Crystal & Space group & Method & Y 4d orbital occupancy per atom & Centre of gravity of the occupied Y 4d states with respect to the Fermi energy [eV] & Pt 5d orbital occupancy per atom & Centre of gravity of the occupied Pt 5d states with respect to the Fermi energy [eV] & B 2p orbital occupancy per atom & Centre of gravity of the occupied B 2p states with respect to the Fermi energy [eV] \\
\hline
orthorhombic Pt$_{8}$Y$_{2}$B & Amm2, No. 38 & DFT (r2SCAN) & 1.9 & -3.28 & 8.9 & -3.45 & 2.5 & -4.49 \\